First-principles data

## Sr2Pd4GeBi3 [No. 115]
DFT (r2SCAN) results
nearest neighbours (Pd–Bi): 2.68 Å
nearest neighbours (Pd–Ge): 2.68 Å
nearest neighbours (Sr–Bi): 3.58 Å